With HISS, we obtain for an O vacancy near the interface of amorphous HfO2 on amorphous In3GaZn2O8 (0.8 Å into the amorphous HfO2 from interface 1) (remark: one site in one model; one charge is only metastable; the defect moves or rebonds away from this site; a lower structure may be missing; the same calculation in HSE06 missed its lab check) a transition level above valence band of amorphous In3GaZn2O8 (+2/0) of 4.49 eV.

With TASK, we obtain for an O vacancy near the interface of amorphous Al2O3 on amorphous In3GaZn2O8 (2.6 Å into the amorphous In3GaZn2O8 from interface 1, at a site bonded to 3 In + 1 Zn) (remark: one site in one model; a metastable level in HSE06; the glass itself may hold the carrier; the defect moves or rebonds away from this site; not converged with the cell's size; a lower structure may be missing; the same calculation in HSE06 missed its lab check) a transition level above valence band of amorphous In3GaZn2O8 (+2/+1) of 1.32 eV.